Compound	System	Method	Remark	Result
bare Cu(111) slab	reaction Ru(EtCp)(dmpd) → C14H19Ru* + H* (by C-H scission; Ru(EtCp)(dmpd) = (2,4-dimethylpentadienyl)(ethylcyclopentadienyl)ruthenium) at a full inhibitor layer of 3-hexyne (bound by hexyne → C6H9* + ½ H2; 2.7 per nm²), less one molecule per cell,, 1.48 nm² periodic slab, gas held at 10 Pa	transition-state theory on r2SCAN+rVV10	not checked against measurements; an unconfirmed saddle; the inhibitors move aside, over an unknown barrier; with estimated vibrations	Arrhenius activation energy for reaction from the adsorbed state (250 °C) 1.39 eV; base-10 logarithm of the Arrhenius A factor for reaction from the adsorbed precursor state in s⁻¹ at 250 °C 14.1; lg(k/s⁻¹) for the reaction starting from the adsorbed state, 250 °C 0.7; base-10 logarithm of the reverse rate coefficient in s⁻¹ at 250 °C 5.8; log10 of the reaction probability per impingement at T = 250 °C -10.2
bare W(110) slab	reaction HfCp2Cl2 → C10H9Cl2Hf* + H* (by C-H scission; HfCp2Cl2 = dichlorobis(cyclopentadienyl)hafnium) at a full inhibitor layer of aniline (bound by aniline → C6H6N* + ½ H2; 2.7 per nm²), slab cell with a surface area of 1.48 nm²	rev-vdW-DF2//r2SCAN+rVV10	not checked against measurements	transition-state energy referenced to the reactants at infinite separation 0.98 eV; activation barrier from the adsorbed state 1.77 eV; E_TS(inhibited) − E_TS(uninhibited), each at its best site 2.85 eV; ΔE_rxn (separated reactants → adsorbed products) -0.10 eV
pristine TiN(100)	tricarbonyl(trimethylenemethane)ruthenium adsorbed on a full inhibitor layer of (dimethylamino)dimethyl(octyl)silane (bound by SiMe2(nOct)(NMe2) → SiC12H28N* + ½ H2; 1.1 per nm²), less one molecule per cell,, slab cell with a surface area of 1.78 nm²	r2SCAN+rVV10	not checked against measurements; its electronic state is in doubt	energy change on adsorption of the intact molecule (negative if bound) -1.71 eV
amorphous HfO₂ surface bearing 6.7 OH groups per nm²	reaction O-H* + HfCl4 → O-HfCl3* + HCl at a full inhibitor layer of CF3C2H4SH (bound by CF3C2H4SH + OH* → C3H4SF3* + H2O; 3.3 per nm²), less one molecule per cell,, slab cell with a surface area of 1.19 nm²	r2SCAN+rVV10	not checked against measurements; one patch of a glass that a learned potential made	transition-state energy referenced to the reactants at infinite separation -0.69 eV; activation barrier from the adsorbed state 0.88 eV; E_TS(inhibited) − E_TS(uninhibited), each at its best site 0.95 eV; ΔE_rxn (separated reactants → adsorbed products) -0.82 eV; E(separated products) − E(separated reactants) -0.49 eV
bare Ru(0001) slab	bis(ethylcyclopentadienyl)ruthenium adsorbed on a full inhibitor layer of (3-aminopropyl)triethoxysilane (bound by APTES → SiC9H22NO3* + ½ H2; 1.3 per nm²), slab cell with a surface area of 1.57 nm²	r2SCAN+rVV10	not checked against measurements	energy change on adsorption of the intact molecule (negative if bound) -0.98 eV
amorphous SiO2 with 4.1 OH per nm²	reaction AlHMe2 → AlC2H6* + H* (AlHMe2 = hydridodimethylaluminium) at a full inhibitor layer of (dimethylamino)trimethylsilane (bound by SiMe3(NMe2) + H* → SiC3H9* + C2H7N; 2.8 per nm²), 1.45 nm² cell	rev-vdW-DF2//r2SCAN+rVV10	not checked against measurements; one patch of a glass that a learned potential made; the slab has a lower form	transition-state energy referenced to the reactants at infinite separation 0.14 eV; activation barrier from the adsorbed state 0.66 eV; E_TS(inhibited) − E_TS(uninhibited), each at its best site 0.18 eV; ΔE_rxn (separated reactants → adsorbed products) -1.88 eV